{"formula": "wurtzite aluminum nitride", "case": "pair made of substitutional zirconium on the aluminum site and substitutional sulfur on the nitrogen site (Zr_{Al}–S_{N}), charge -1, spin 1/2, about C1 symmetry, nucleus: N with 3 Al at 1.81 to 1.86 Å and 1 Zr at 2.13 Å, 2.13 Å from the atom with the most spin", "xc": "DD-PBE0 on HSE06 geometries", "remark": "the ground state is unsure", "isotropic ¹⁴N hyperfine coupling a [MHz]": -0.33, "axial ¹⁴N hyperfine coupling b (A∥ = a + 2b) [MHz]": 2.10, "quadrupole coupling eQVzz/h of ¹⁴N [MHz]": -1.07, "net spin on the atom (in its Voronoi cell) [electrons]": 0.054}
{"formula": "cubic boron nitride", "case": "substitutional nickel on the boron site (Ni_{B}), charge +1, spin 1, about Cs symmetry, nucleus: N with 3 B at 1.55 to 1.56 Å and 1 Ni at 1.77 Å, 1.77 Å from the atom with the most spin", "xc": "r2SCAN on HSE06 geometries", "remark": "in a test radical the isotropic part was over 25% off the all-electron value", "isotropic ¹⁴N hyperfine coupling a [MHz]": 1.87, "axial ¹⁴N hyperfine coupling b (A∥ = a + 2b) [MHz]": -1.17}
{"formula": "alpha-gallium(III) nitride", "case": "pair made of substitutional manganese on the gallium site and substitutional lithium on the gallium site (Mn_{Ga}–Li_{Ga}), charge 0, spin 1, about Cs symmetry, nucleus: N with 1 Mn at 1.71 Å, 2 Ga at 2.00 Å and 1 Li at 2.27 Å, 1.71 Å from the atom with the most spin", "xc": "PBEsol on HSE06 geometries", "isotropic ¹⁴N hyperfine coupling a [MHz]": -1.14, "axial ¹⁴N hyperfine coupling b (A∥ = a + 2b) [MHz]": -1.48, "quadrupole coupling eQVzz/h of ¹⁴N [MHz]": 0.62, "net spin on the atom (in its Voronoi cell) [electrons]": 0.041}
{"formula": "monoclinic zirconium dioxide", "case": "pair made of substitutional nitrogen on the oxygen site and substitutional nitrogen on the oxygen site (N_{O}–N_{O}), charge +1, spin 1/2, on the O site with 3 Zr at a mean 2.09 Å and the O site with 3 Zr at a mean 2.09 Å, about C1 symmetry, nucleus: N with 1 N at 1.35 Å and 3 Zr at 2.21 to 2.22 Å, part of the defect, 1.35 Å from the atom with the most spin", "xc": "hybrid DFT (HSE06)", "isotropic ¹⁴N hyperfine coupling a [MHz]": 3.19, "axial ¹⁴N hyperfine coupling b (A∥ = a + 2b) [MHz]": 13.1, "net spin on the atom (in its Voronoi cell) [electrons]": 0.250, "net s spin on the atom (in its PAW sphere) [electrons]": 0.004, "net p spin on the atom (in its PAW sphere) [electrons]": 0.156}
{"formula": "β-silicon nitride", "sg": "P63/m", "case": "substitutional palladium on the silicon site (Pd_{Si}), charge -3, spin 1/2, about C1 symmetry, nucleus: N with 3 Si at 1.72 to 1.80 Å, 3.03 Å from the atom with the most spin", "xc": "hybrid DFT (HSE06)", "isotropic ¹⁴N hyperfine coupling a [MHz]": 4.42, "axial ¹⁴N hyperfine coupling b (A∥ = a + 2b) [MHz]": 0.47, "quadrupole coupling eQVzz/h of ¹⁴N [MHz]": -2.23, "field-gradient asymmetry η": 0.13, "net spin on the atom (in its Voronoi cell) [electrons]": 0.009, "net s spin on the atom (in its PAW sphere) [electrons]": 0.001}